DFT results

r2SCAN run on Ni7Co in R-3m finished: E_f = 0.09 eV atom⁻¹
r2SCAN run on Co4Cr3 in I4/mmm finished: E_f = 0.24 eV atom⁻¹
PBEsol run on PtAl4Si in P4/mmm finished: E_f = -0.46 eV atom⁻¹
PET-MAD-S 1.6+D3(BJ) (machine-learned potential) run on RhAuRb2F6 in Fm-3m finished: E_f = -2.07 eV atom⁻¹
r2SCAN+rVV10 run on ikunolite (Bi4S3) finished: E_f = -0.31 eV atom⁻¹
PET-OMat-S (machine-learned potential) run on WCo2Ni in P4/mmm finished: E_f = -0.02 eV atom⁻¹
HSE06 run on silver thiophosphate in P-43m (remark: doubtful: it includes the strain energy of another functional's geometry) finished: E_f = -0.23 eV atom⁻¹
r2SCAN run on ScLuB2O6 in R-3 finished: E_f = -3.31 eV atom⁻¹
r2SCAN run on IrNiRh4Zr2 in Cmmm finished: E_f = -0.71 eV atom⁻¹
HSE06 run on Ni2RuW5 in P-4m2 finished: E_f = 0.17 eV atom⁻¹
r2SCAN run on Y4As3Bi in Cmmm finished: E_f = -1.63 eV atom⁻¹
LDA run on sodium oxide in P42/mnm finished: E_f = -1.48 eV atom⁻¹; vs measured: Na2O (Fm-3m): formation enthalpy = -414.22 kJ/mol, or -1.431 eV/atom (298.15 K)
LDA run on ZrMo4STe9 in Cm (remark: doubtful: it includes the strain energy of another functional's geometry) finished: E_f = -0.38 eV atom⁻¹
r2SCAN run on CuAgTa in P4/nmm finished: E_f = 0.08 eV atom⁻¹
rVV10 run on MgCu2Cl6 in C2/m finished: E_f = -1.12 eV atom⁻¹
PET-OMat-S (machine-learned potential) run on Al5CoRh2W2 in P1, P1 configuration finished: E_f = -0.45 eV atom⁻¹